DFT results

Calculations on Sb2SeSTe (space group P2/m, no. 10) with LDA yield a bulk modulus K of 47 GPa.

Calculations on the (100) MnP-type PdSi surface (space group Pnma, no. 62) (slab thickness = 8.3 Å) with PBE yield a work function Φ of 4.9 eV.

Calculations on neutral sulfur on the gallium site (site 3 of 4) in Ga4TeSe2S (space group P3m1, no. 156) (supercell of 32 atoms) with PBE+D3 (remark: doubtful: the moment doesn't fit the electron count, so bands are partly filled on this k-mesh) yield a total spin moment per cell of 0.882 μB and a largest local magnetic moment (spin contribution) of 0.277 μB.

With PBE, we obtain for neutral interstitial hydrogen in RuSrO3 (space group Cmcm, no. 63) (30 atoms per supercell, pure elements as reference) an E_form of -0.2 eV.

With SevenNet-0+D3(BJ) (machine-learned potential), we obtain for MgGeBr6 (space group R3, no. 146) an isotropic shear modulus μ (Hill approximation) of 5.78 GPa, a Young's modulus E in the Hill approximation of 15.04 GPa, a C11 of 32.90 GPa, a C12 of 12.53 GPa, a C13 of 3.89 GPa and a C33 of 16.45 GPa.

Calculations on a neutral oxygen-site vacancy (site 3 of 3) in Zn2MgO3 (space group P21, no. 4) (24 atoms per supercell, pure elements as reference) with MACE-MPA-0+D3(BJ) (machine-learned potential) yield an E_form of 4.4 eV.

With PBE, we obtain for VZrH4 (space group R-3m, no. 166) (remark: doubtful) a largest local magnetic moment (spin contribution) of 1.132 μB.

Calculations on a neutral Mg vacancy in MgH2MoO5 (space group P-1) (36-atom cell) with RPBE yield a computed largest spacing between adjacent energy levels near the Fermi level of 3.056 eV and a computed gap between the highest occupied and lowest unoccupied levels of 3.056 eV.

With PBEsol, we obtain for a nitrogen-on-carbon substitution (site 3 of 3) in Nb2Hf3C5 (space group C2/m, no. 12) (site fraction 1/15) (remark: doubtful: it relaxed to a cell whose proportions differ from the given one's by over 8%) a DOS within ~0.4 eV of E_F of 0.281 states/eV per atom.

With r2SCAN, we obtain for a neutral tellurium interstitial in Mo4STe7 (space group P3m1, no. 156) (supercell of 36 atoms) a total spin moment per cell of 0.099 μB and a largest local magnetic moment (spin contribution) of 0.061 μB.

With r2SCAN, we obtain for Nb4P4SeS3 (space group C2, no. 5) (remark: doubtful: it includes the strain energy of another functional's geometry) an E_f of -0.9 eV atom⁻¹.

Calculations on the (001) surface of GeSiO4 (space group P21) (21.1 Å film) with HSE06@PBE yield a computed band gap of 4.8 eV.

Calculations on the (100) HfGeO4 surface (space group Cmmm, no. 65) (slab thickness = 6.5 Å) with PBE yield a valence band maximum below the vacuum level of 8.2 eV.

Calculations on the (001) WTa2Si6 surface (space group C222, no. 21) (slab thickness = 19.6 Å) with AM05 yield a DOS within ~0.2 eV of E_F of 0.494 states/eV per atom.

Calculations on NbTa3N4 (space group C2, no. 5) with GW (G0W0 from PBE) yield a computed band gap of 0.7 eV.

With rVV10, we obtain for a nanosheet of SnSb2Te4 (space group R-3m, no. 166) (1 layer thick) a ⟨d_NN⟩ of 3.098 Å, a z_max − z_min of the atomic positions of 11.27 Å and a lattice parameter a of 4.385 Å.

Calculations on Te substituting for Sb (next to 4 Ga) in Ga2AlAsSb2 (space group C2) (1 in 10) with PBE+D3 (remark: doubtful: the cell isn't fully relaxed) yield a computed gap between the highest occupied and lowest unoccupied levels of 0.000 eV.

With WC, we obtain for neutral phosphorus on the arsenic site (site 4 of 4) in Al10Sb5PAs4 (space group P1, no. 1) (supercell of 40 atoms) a computed largest spacing between adjacent energy levels near the Fermi level of 0.974 eV and a computed gap between the highest occupied and lowest unoccupied levels of 0.974 eV.

Calculations on Li3Cl2I (space group I4/mmm, no. 139) with GW (G0W0 from PBE) yield a computed band gap of 6.7 eV.

Calculations on the (110) GaInN2 surface (space group I-42d, no. 122) (slab thickness = 5.1 Å) with RPBE (remark: doubtful: it includes the strain energy of another functional's geometry) yield a surface energy γ of 1.4 J m⁻².

With WC, we obtain for Cu4SrBaO4 (space group I-4m2, no. 119) (remark: doubtful) a m_h* (harmonic average over directions) of 1.300 m₀.

Calculations on the (10-10) surface of ScInGa2O6 (space group P-3m1) (11.5 Å film) with PBEsol yield a valence band maximum below the vacuum level of 6.4 eV.

Calculations on an arsenic-on-germanium substitution (site 1 of 4) in Mo2W3Ge4Si6 (space group I4mm, no. 107) (25% As doping) with rSCAN yield a DOS within ~0.4 eV of E_F of 0.218 states/eV per atom.

With PBEsol, we obtain for the (010) orthorhombic PtSi surface (slab thickness = 5.4 Å) (remark: doubtful) a DOS at E_F of 0.358 states/eV per atom.

With r2SCAN, we obtain for a neutral oxygen-site vacancy (4-fold site) in fergusonite NbYO4 (space group C2/c, no. 15) (supercell of 24 atoms) a maximum change in position of a host atom of 0.094 Å.

With PBE, we obtain for the (010) surface of SnGeO4 (space group P21/c) (7.0 Å film) a surface energy γ of 0.9 J m⁻².

With r2SCAN, we obtain for Sb substituting for Cu (3-fold site) in covellite CuS (space group P63/mmc) (16.7% Sb) (remark: doubtful: the cell's symmetry or starting geometry may have kept it from a lower structure) a lattice parameter a of 4.060 Å, a unit-cell parameter c of 16.21 Å, a doped-site bond distance d_avg, averaged over the 3 nearest neighbours of 2.344 Å and a volume change per atom of 14.84 %.

Calculations on the (110) 3C-SiC surface (H-terminated 9.2 Å slab) with HSE06@PBE yield a valence band maximum below the vacuum level of 5.7 eV.

With PBE, we obtain for PdCo2Fe3 (space group P4/mmm, no. 123) a lattice parameter a of 2.761 Å, a unit-cell parameter c of 9.664 Å, a calculated density of 8.831 g/cm³, a ⟨d_NN⟩ of 2.492 Å and a mean nearest-neighbour (NN) distance of palladium for a coordination number of 14 of 2.809 Å.

Calculations on a nanosheet of Pd2Pt2Se4Te3S with r2SCAN yield an effective mass of electrons of 0.85 m₀.

With r2SCAN, we obtain for a slab cut parallel to the (100) plane of VO2 (~11 Å thick, outermost O replaced by Se) a work function Φ of 5.4 eV.

Calculations on an oxygen-on-arsenic substitution (site 2 of 4) in Ge3As4 (space group P31c, no. 159) (site fraction 1/16) with r2SCAN yield a substitutional energy of -0.7 eV.